{"compound": "Ta3Mo", "space_group": "No. 71", "system": "(010)-oriented surface, film 4.6 angstroms in thickness", "method": "r²SCAN", "work function [eV]": 4.65}
{"compound": "ScTe2", "space_group": "No. 71", "method": "r²SCAN", "computed band gap [eV]": 0.00}
{"compound": "La2Pt4Zn3Al", "space_group": "No. 115", "method": "r²SCAN", "lattice constant a [Å]": 4.259, "lattice constant c [Å]": 10.61}
{"compound": "TaRuPt2", "space_group": "No. 123", "system": "neutral oxygen at an interstitial site, relative to the pure elements, supercell of 32 atoms", "method": "MACE-MPA-0 (machine-learned potential)", "formation energy [eV]": 0.01}